Computed values

crystal & system & method & remark & energy referenced to the wurtzite polymorph [meV per formula unit] \\
\hline
rock salt GaN with Sr on 4.17% of the cation sites and Ge on 4.17% of the cation sites & stress-free, one quasi-random Ga44Sr2Ge2N48 cell & DFT (PBEsol) & the same calculation in r2SCAN+rVV10 missed its lab check & 793.8 \\
AlN in the flat-layer P6_3/mmc-type hexagonal structure (planarity imposed), with Ga on 16.7% and La on 16.7% of cation sites & stress-free, one quasi-random Al32Ga8La8N48 cell & DFT (r2SCAN) & not checked against measurements & 347.9 \\
ZB Al0.67Sc0.33N:Zn,O (4.17% of cations replaced by Zn, 4.17% of anions by O) & stress-free, one quasi-random Al30Sc16Zn2N46O2 cell & DFT (LDA) & not checked against measurements & 105.3 \\
Be-Si codoped zincblende GaN with 16.7% and 16.7% of the cations replaced, respectively & stress-free, one quasi-random Ga32Be8Si8N48 cell & DFT (PBEsol) & not checked against measurements & -17.7 \\
layered hexagonal (held flat) AlN with Mg on 12.5% of the cation sites and Zr on 12.5% of the cation sites, with the dopants filling adjacent basal planes in turn & stress-free, Al36Mg6Zr6N48 cell & DFT (PBEsol) & not checked against measurements & 134.1 \\
rock salt AlN with Mg on 6.25% of the cation sites and W on 2.08% of the cation sites & stress-free, one quasi-random Al44Mg3WN48 cell & DFT (r2SCAN) & the same calculation in r2SCAN+rVV10 missed its lab check & 285.3 \\
rock salt GaN with Ca on 18.8% of the cation sites and compensating vacancies on 6.25% of the N sites & stress-free, one quasi-random Ga39Ca9N45 cell & HSE06 on r2SCAN+rVV10 geometries & the same calculation in r2SCAN+rVV10 missed its lab check & 472.9 \\
Al0.75Sc0.25N in the flat-layer P6_3/mmc-type hexagonal structure (planarity imposed), with Mg on 8.33% and Hf on 8.33% of cation sites & stress-free, one quasi-random Al28Sc12Hf4Mg4N48 cell & DFT (PBEsol) & not checked against measurements & 17.3 \\
Zn-Hf codoped zincblende Al0.67Sc0.33N with 4.17% and 4.17% of the cations replaced, respectively & stress-free, one quasi-random Al28Sc16Hf2Zn2N48 cell & DFT (PBEsol) & not checked against measurements & 110.1 \\
Na+In co-substituted rocksalt ZnO (cation-site fractions: 8.33% Na, 8.33% In) & stress-free, one quasi-random Zn40Na4In4O48 cell & HSE06 on r2SCAN+rVV10 geometries & the same calculation in r2SCAN+rVV10 missed its lab check & 155.7 \\
rs-AlN with 25 cation% Y & stress-free, one quasi-random Al36Y12N48 cell & DFT (r2SCAN) & the same calculation in r2SCAN+rVV10 missed its lab check & 199.4 \\
GaN in the flat-layer P6_3/mmc-type hexagonal structure (planarity imposed), with Zn on 6.25% and W on 2.08% of cation sites & stress-free, one quasi-random Ga44Zn3WN48 cell & DFT (LDA) & not checked against measurements & 424.3 \\